First-principles data

Crystal & System & Theory & Remark & Initial-state O 1s binding-energy shift (relative to its element's mean in the defect-free film) [eV] & Initial-state O 1s binding-energy shift (relative to the same atom without the defect) [eV] \\
\hline
non-crystalline In–Ga–Zn oxide with [In]:[Ga]:[Zn] = 1:1:2 & O atom (neighbours Ga at 1.92 Å (which has 5 O), Zn at 2.04 Å (4 O), Zn at 2.14 Å (4 O), In at 2.19 Å (6 O); 2.29 Å from the defect) at an O vacancy holding one H (charge +1; as H on metal; the missing O was bonded to 1 In, 1 Ga and 2 Zn; nearest metals Zn at 1.6 Å, In at 2.0 Å, Ga at 2.5 Å, Zn at 3.1 Å and Zn at 3.3 Å) & r²SCAN & not checked against measurements; a learned potential made the glass; includes a lasting rearrangement of the glass; without the cell's charged background, about 0.2 eV higher per unit of positive charge; with the core hole its sign may differ & 0.12 & 0.69 \\